r2SCAN run on InGaZnO₄ in a low-density amorphous state at 4.75 g/cm³, In atom (neighbours O at 2.09, 2.10, 2.12, 2.13 and 2.13 Å; nearest metal Ga at 3.19 Å), pristine structure from quench run 3 (remark: not checked against measurements; a learned potential made the glass) finished: In 1s XPS binding energy shift (initial-state approximation) referenced to the mean of all In sites in the defect-free film = -0.37 eV